DFT results

IrSn intermetallic (P-3m1), Pb_Ir, 1 in 18 | HSE | density of states within about 0.4 eV of the Fermi level 0.322 states/eV per atom
Sr2Zn3Ga5 intermetallic (P-4m2), V_Sr⁰, 30-atom cell | DFT-LDA | density of states within about 0.4 eV of the Fermi level 0.365 states/eV per atom